We ran DFT-PBEsol on a W atom occupying a Cr lattice site in AlFe2Cr (P4/mmm) (substitution level 1/8) and found that its a-axis lattice constant is 2.771 Å, its lattice parameter c is 5.774 Å, its average distance from the dopant site to its 8 nearest neighbors is 2.430 Å and its ΔV_atom/V_atom is 1.559 %.
When BaC2 (barium carbide) (C2/c) is calculated with DFT-r2SCAN, the a-axis lattice constant is 7.572 Å, the lattice constant b is 4.774 Å and the lattice parameter c is 8.196 Å.
When a vanadium atom occupying a Ge lattice site in chalcopyrite cadmium germanium phosphide (substitution level 1/8) is calculated with DFT-HSE06, the a-axis lattice constant is 5.752 Å, the lattice parameter c is 10.87 Å, the average distance from the dopant site to its 4 nearest neighbors is 2.309 Å and the ΔV_atom/V_atom is -0.071 %.
We ran DFT-r2SCAN on H substituting for O (site 3 of 3) in Sc3NO3 (P21/m) (1 in 12) and found that its a-axis lattice constant is 5.930 Å, its lattice constant b is 3.163 Å, its lattice parameter c is 8.719 Å, its average distance from the dopant site to its 5 nearest neighbors is 2.271 Å and its ΔV_atom/V_atom is 0.163 %.
We ran DFT-r2SCAN on CuBaSi (P-6m2) and found that its a-axis lattice constant is 4.157 Å and its lattice parameter c is 5.034 Å.
When ZnPd5 (P4/mmm) is calculated with DFT-r2SCAN, the a-axis lattice constant is 2.799 Å, the lattice parameter c is 11.22 Å, the ρ_calc is 11.28 g/cm3, the mean nearest-neighbor separation is 2.687 Å and the average bond length from Zn to its 12 closest atoms is 2.670 Å.
When GaZn3Sr (I4mm) is calculated with DFT-r2SCAN, the a-axis lattice constant is 4.351 Å and the lattice parameter c is 10.60 Å.
We ran DFT-r2SCAN on CdZnS2 (Cm) and found that its a-axis lattice constant is 13.17 Å, its lattice constant b is 3.954 Å and its lattice parameter c is 6.944 Å.